- amorphous InGaZnO4, O atom (bonded to 3 Ga; 3.62 Å from the defect) at an O vacancy holding one H (charge -1; as H on metal; the missing O was bonded to 1 In and 2 Ga; nearest metals Ga at 1.7 Å, Ga at 1.8 Å, In at 2.4 Å, Zn at 2.8 Å and Zn at 3.2 Å): DFT (r2SCAN) (remark: such values missed their lab check; a learned potential made the glass; metals trap two of the electrons, and in HSE06 such forms are almost never as stable as charge +1) ¹⁷O QCC (C_Q) 5.07 MHz, quadrupolar asymmetry 0.32
- amorphous In2O3, O atom (bonded to 4 In; 3.82 Å from the defect) at interstitial H (charge +1; as a hydroxyl; nearest metals In at 2.7 Å, In at 2.7 Å, In at 2.7 Å, In at 3.2 Å and In at 3.8 Å): DFT (r2SCAN) (remark: such values missed their lab check; a learned potential made the glass; the structure isn't a minimum in HSE06) ¹⁷O QCC (C_Q) 2.26 MHz, quadrupolar asymmetry 0.25
- amorphous In-Zn mixed oxide with a molar In-to-Zn ratio of 1:1, O atom (bonded to 3 In and 1 Zn at 1.99 to 2.24 Å), quenched, defect-free, sample ID 5: LAK on r²SCAN geometries (remark: such values missed their lab check; a learned potential made the glass) ¹⁷O QCC (C_Q) 3.63 MHz
- amorphous In-Ga-Zn oxide (In:Ga:Zn = 1:3:2), O atom (bonded to 2 Ga and 1 Zn; 3.87 Å from the defect) at an O vacancy (charge +2; the missing O was bonded to 3 Ga; nearest metals Ga at 1.9 Å, Ga at 2.1 Å, Ga at 2.4 Å, Ga at 3.3 Å and Ga at 3.3 Å): DFT (r2SCAN) (remark: such values missed their lab check; a learned potential made the glass; includes a lasting rearrangement of the glass) ¹⁷O QCC (C_Q) 5.53 MHz, quadrupolar asymmetry 0.42
- amorphous In-Ga oxide (In:Ga = 1:1), O atom (bonded to 2 In and 1 Ga; 2.97 Å from the defect) (the lower in coupling of 2 such) at an O vacancy (charge +2; the missing O was bonded to 1 In and 2 Ga; nearest metals Ga at 1.7 Å, Ga at 1.8 Å, In at 2.1 Å, Ga at 2.9 Å and Ga at 3.2 Å): DFT (r2SCAN) (remark: such values missed their lab check; a learned potential made the glass; includes a lasting rearrangement of the glass) ¹⁷O QCC (C_Q) 5.42 MHz, quadrupolar asymmetry 0.50
- amorphous In-Ga-Zn oxide (In:Ga:Zn = 10:1:1), O atom (bonded to 3 In; 3.95 Å from the defect) at interstitial H (charge -1; as H on metal; nearest metals In at 1.9 Å, In at 2.0 Å, Zn at 2.5 Å, In at 3.0 Å and In at 3.6 Å): HSE06 on r²SCAN geometries (remark: such values missed their lab check; a learned potential made the glass; usually not the lowest form at this charge) ¹⁷O QCC (C_Q) 5.20 MHz
- amorphous In-Ga-Zn oxide (In:Ga:Zn = 5:1:3), O atom (bonded to 2 In and 2 Zn; 2.73 Å from the defect) at an O vacancy (charge +2; the missing O was bonded to 2 In and 2 Zn; nearest metals In at 2.3 Å, In at 2.5 Å, Zn at 2.5 Å, Zn at 2.7 Å and Zn at 2.8 Å): DFT (r2SCAN) (remark: such values missed their lab check; a learned potential made the glass; includes a lasting rearrangement of the glass) ¹⁷O QCC (C_Q) -3.51 MHz, quadrupolar asymmetry 0.23
- amorphous Ga-Zn mixed oxide with a molar Ga-to-Zn ratio of 2:1, O atom (bonded to 2 Ga and 1 Zn; 2.59 Å from the defect) at an O vacancy with one H 2.5 Å away (charge -1; as H on metal; the missing O was bonded to 2 Ga and 2 Zn; the metals nearest to the vacant site are Zn at 1.6 Å, Ga at 2.1 Å, Ga at 2.2 Å, Zn at 2.4 Å and Ga at 3.6 Å): HSE06 on r²SCAN geometries (remark: such values missed their lab check; a learned potential made the glass; metals trap two of the electrons) ¹⁷O QCC (C_Q) 5.27 MHz
- amorphous mixed oxide of indium, gallium and zinc in the atomic proportions 2:3:1, O atom (bonded to 2 In and 1 Ga at 1.84 to 2.19 Å), quenched, defect-free, sample ID 7: r²SCAN with semicore states (remark: such values missed their lab check; a learned potential made the glass) ¹⁷O QCC (C_Q) 5.36 MHz
- amorphous In-Zn mixed oxide with a molar In-to-Zn ratio of 2:1, O atom (bonded to 3 In and 1 Zn; 2.80 Å from the defect) at interstitial H (charge +1; as a hydroxyl; nearest metals Zn at 2.5 Å, In at 2.6 Å, In at 2.6 Å, Zn at 2.7 Å and In at 2.8 Å): HSE06 on r²SCAN geometries (remark: such values missed their lab check; a learned potential made the glass) ¹⁷O QCC (C_Q) -1.17 MHz
- amorphous mixed oxide of indium, gallium and zinc in the atomic proportions 1:4:1, O atom (bonded to 1 In and 2 Ga; to 2 In and 2 Ga without the defect; 2.36 Å from the defect) at interstitial H (charge -1; as a hydroxyl; nearest metals Ga at 2.5 Å, Zn at 2.7 Å, In at 2.7 Å, Ga at 3.0 Å and In at 3.0 Å): HSE06 on r²SCAN geometries (remark: such values missed their lab check; a learned potential made the glass; it may ionize in a larger cell; metals trap two of the electrons, and in HSE06 such forms are almost never as stable as charge +1; includes a lasting rearrangement of the glass) ¹⁷O QCC (C_Q) 5.18 MHz
- amorphous Ga-Zn mixed oxide with a molar Ga-to-Zn ratio of 1:2, O atom (bonded to 1 Ga and 3 Zn; 3.41 Å from the defect) at an O vacancy holding two H (charge 0; as two H on metals; the missing O was bonded to 2 Ga and 1 Zn; nearest metals Zn at 1.7 Å, Ga at 2.3 Å, Ga at 2.3 Å, Zn at 3.4 Å and Ga at 3.4 Å): LAK on r²SCAN geometries (remark: such values missed their lab check; a learned potential made the glass) ¹⁷O QCC (C_Q) 1.91 MHz
- amorphous In-Zn mixed oxide with a molar In-to-Zn ratio of 1:3, O atom (bonded to 1 In and 3 Zn at 1.96 to 2.18 Å), quenched, defect-free, sample ID 7: r²SCAN with semicore states (remark: such values missed their lab check; a learned potential made the glass) ¹⁷O QCC (C_Q) -2.19 MHz
- amorphous mixed oxide of indium, gallium and zinc in the atomic proportions 2:1:3, O atom (bonded to 1 In, 1 Ga and 1 Zn; to 2 In, 1 Ga and 1 Zn without the defect; 1.70 Å from the defect) at interstitial H (charge -1; as a hydroxyl; nearest metals Zn at 2.4 Å, Zn at 2.5 Å, Ga at 2.5 Å, In at 2.8 Å and Ga at 3.0 Å): HSE06 on r²SCAN geometries (remark: such values missed their lab check; a learned potential made the glass; metals trap two of the electrons, and in HSE06 such forms are almost never as stable as charge +1; includes a lasting rearrangement of the glass) ¹⁷O QCC (C_Q) 2.24 MHz
- amorphous In-Ga mixed oxide with a molar In-to-Ga ratio of 1:2, O atom (bonded to 2 In and 1 Ga; 3.79 Å from the defect) at an O vacancy holding one H (charge +1; as H on metal; the missing O was bonded to 3 Ga; nearest metals Ga at 1.6 Å, Ga at 2.8 Å, Ga at 2.9 Å, In at 3.1 Å and Ga at 3.5 Å): DFT (r2SCAN) (remark: such values missed their lab check; a learned potential made the glass) ¹⁷O QCC (C_Q) 5.66 MHz, quadrupolar asymmetry 0.07
- amorphous mixed oxide of indium, gallium and zinc in the atomic proportions 1:2:1, O atom (bonded to 2 Ga and 1 Zn at 1.81 to 1.95 Å), quenched, defect-free, sample ID 6: r²SCAN with semicore states (remark: such values missed their lab check; a learned potential made the glass) ¹⁷O QCC (C_Q) 4.87 MHz